[DFT-r2SCAN] tetragonal CaZn2O3 (I-4m2): D_calc = 4.478 g/cm^3, avg. NN distance rNN = 2.033 Å, lattice constant a = 3.436 Å, average distance from the Ca site to its 4 nearest neighbors = 2.213 Å
[DFT-PBEsol] Ga2O3 (C2/m): D_calc = 5.636 g/cm^3, avg. NN distance rNN = 1.886 Å, lattice constant a = 15.43 Å, lattice parameter b = 3.024 Å, unit-cell parameter c = 8.437 Å, conventional unit cell angle β = 122.7 deg; vs experimental value: Ga2O3 (α, R-3c): density 6.4 g/cm³
[DFT-PBEsol] YTaN2O (P3221): D_calc = 8.464 g/cm^3, avg. NN distance rNN = 2.042 Å, lattice constant a = 5.605 Å, unit-cell parameter c = 6.790 Å, minimum nearest-neighbour distance for Ta = 1.966 Å
[DFT-r2SCAN] Mn3Ni7 (C2/m) (remark: not the ground state): D_calc = 8.389 g/cm^3, avg. NN distance rNN = 2.480 Å, lattice constant a = 12.92 Å, lattice parameter b = 3.604 Å, unit-cell parameter c = 5.022 Å, conventional unit cell angle β = 103.0 deg
[DFT-HSE06] orthorhombic CdMgS2 (Cmc21): D_calc = 3.714 g/cm^3, avg. NN distance rNN = 2.464 Å, lattice constant a = 3.786 Å, lattice parameter b = 15.33 Å, unit-cell parameter c = 6.188 Å
[DFT-r2SCAN] TiSSe (Pc): D_calc = 3.188 g/cm^3, avg. NN distance rNN = 2.312 Å, lattice constant a = 6.516 Å, lattice parameter b = 8.032 Å, unit-cell parameter c = 6.528 Å, conventional unit cell angle β = 104.3 deg
[DFT-r2SCAN] nickel orthosilicate spinel, +3% biaxial strain parallel to (001): D_calc = 5.163 g/cm^3, avg. NN distance rNN = 1.773 Å, shortest bond length from Ni to its first coordination sphere = 2.028 Å, maximum first-shell bond length around nickel = 2.121 Å, ε⊥ (normal to the (001) plane) = -2.338 %; vs experimental value: unstrained Ni2SiO4 (spinel, Fd-3m): density 5.35 g/cm³
[DFT-PBEsol] tetragonal MnNi5Ga2 (I4/mmm) (remark: not the ground state): D_calc = 8.868 g/cm^3, avg. NN distance rNN = 2.438 Å, lattice constant a = 4.096 Å, unit-cell parameter c = 10.89 Å, mean first-shell distance at the Ni site = 2.602 Å
[r2SCAN+D3(BJ)] monoclinic C12H8AgN5Se3 (C2): D_calc = 2.532 g/cm^3, avg. NN distance rNN = 1.288 Å, lattice constant a = 24.97 Å, lattice parameter b = 6.351 Å, unit-cell parameter c = 4.696 Å, conventional unit cell angle β = 93.03 deg
[DFT-HSE06] triclinic MgLiCuGeSTe3 (P1): D_calc = 4.505 g/cm^3, avg. NN distance rNN = 2.441 Å, lattice constant a = 6.027 Å, lattice parameter b = 6.040 Å, unit-cell parameter c = 7.195 Å, mean first-shell distance at the Ge site = 2.274 Å
[DFT-PBEsol] triclinic Ag5Ga2 (P-1): D_calc = 9.816 g/cm^3, avg. NN distance rNN = 2.777 Å, lattice constant a = 4.882 Å, lattice parameter b = 4.931 Å, unit-cell parameter c = 5.018 Å, average distance from the Ga site to its 12 nearest neighbors = 2.847 Å
[DFT-PBEsol] tetragonal NbMn2Fe (P4/mmm): D_calc = 8.657 g/cm^3, avg. NN distance rNN = 2.496 Å, lattice constant a = 2.965 Å, unit-cell parameter c = 5.644 Å, average distance from the Mn site to its 14 nearest neighbors = 2.695 Å